DFT results

Calculations on Ag1 Br5 Cl1 In1 Rb2 [I4mm] with revPBE+D3(BJ) yield a calculated band gap of 0.26 eV.